Simulation summary

AuCuPb4Sn4 (C2) (+1% biaxial strain in the (001) plane) was studied in PBE, where its DOS near E_F (about ±0.2 eV) equals 0.484 states/eV per atom, its strain energy equals 1.083 meV atom⁻¹ and its average of the two in-plane principal stresses (tension taken as positive) equals 0.688 GPa.
Rb2Co3S4 (Fmmm) was studied in r²SCAN (remark: doubtful), where its hole eff. mass (directional harmonic avg.) equals 2.242 m0.
Within PBEsol, Pd3Co2NiSi3 (Pm) is found to have a volume per atom of 12.4 Å^3/atom.
TaNb2C3 (P-6m2) (on the lattice of TaNb2N3) was studied in PET-OMat-S (machine-learned potential), where its C44 equals 83.39 GPa.
NiAs-type MnSb was studied in LAK, where its DOS near E_F (about ±0.2 eV) equals 0.397 states/eV per atom, its avg. Fermi velocity v_F equals 6.079 10⁵ m/s, its spin polarization near E_F equals 5.68 % and its maximum local spin moment equals 3.719 Bohr magnetons. As measured, it has an ordered moment of 3.3 μB (NiAs type, powder, for Mn, 293 K, magnetic form factor extrapolated to zero scattering vector, neutron diffraction).
CuAgCl₂ (P4̄m2, tetragonal) was studied in MACE-MPA-0 (machine-learned potential), where its lowest optical phonon frequency at Γ (imaginary shown as negative) equals 35.93 cm⁻¹.
Within r2SCAN+rVV10, ordered AlTe₀.₅Se₀.₅ (R3m, rhombohedral) is found to have a hole eff. mass (directional harmonic avg.) of 0.417 m0.
ordered GaTe₀.₂₅Se₀.₅S₀.₂₅ (P3m1, trigonal) (P3m1 chemical order, 25% hetero-pairs) was studied in PBE+D3(BJ), where its m_e* equals 0.12 m0.
B2 RuTi was studied in r²SCAN, where its DOS near E_F (about ±0.2 eV) equals 0.225 states/eV per atom, its avg. Fermi velocity v_F equals 7.562 10⁵ m/s, its isotropic shear modulus μ (Hill approximation) equals 118.5 GPa, its isotropic Young's modulus in the Voigt–Reuss–Hill (VRH) scheme equals 304.3 GPa, its C11 equals 460.6 GPa and its C12 equals 122.3 GPa.
Within PBEsol, YInAlN₃ (P3m1, trigonal) ((0001) in-plane biaxial strain of -2%) is found to have a unit-cell parameter a of 3.167 angstrom, a cell parameter along the c axis of 7.859 angstrom, a crystal density of 6.635 g cm⁻³, a mean NN distance of 2.210 angstrom, a shortest center-to-vertex distance in the Al coordination polyhedron of 2.125 angstrom and a d_max from Al to its first coordination shell of 2.149 angstrom.
Within HSE06@PBE, Li₁₆Sb₂N₈O (R3̄, rhombohedral) is found to have a calculated direct band gap of 3.593 eV.
Within HSE06@PBE, a free-standing 2D crystal of MgSn₂O₃ is found to have a calculated band gap of 3.16 eV.
Within PBEsol, a sheet of GeSSe (remark: doubtful) is found to have a valence band maximum below the vacuum level of 5.57 eV.
Within PET-OMat-S (machine-learned potential), CaPbSn₂Se₆ (P4/mmm, tetragonal) (remark: without LO-TO splitting) is found to have an ω_max(Γ) of 208 cm⁻¹.
Within HSE03, ordered Ta₀.₅Nb₀.₅P (C2, monoclinic) (atomic ordering with C2 symmetry) (remark: doubtful: the gap is so narrow that the bands may be crossed or inverted) is found to have a calculated band gap of 0.07 eV.
MoReSe4 (P-6m2) was studied in PBE, where its DOS near E_F (about ±0.2 eV) equals 0.565 states/eV per atom.